DFT results

Task: estimate the PBEsol on HSE06 geometries result for Mo_Ga in GaN (gallium(III) nitride) (charge +1, spin 1, about C3v symmetry, nucleus: Ga with 4 N at 1.93 to 1.98 Å, 3.24 Å from the atom with the most spin, mean of 6 alike).
Answer: quadrupole coupling eQVzz/h of ⁶⁹Ga 13.4 MHz and net spin on the atom (in its Voronoi cell) 0.014 electrons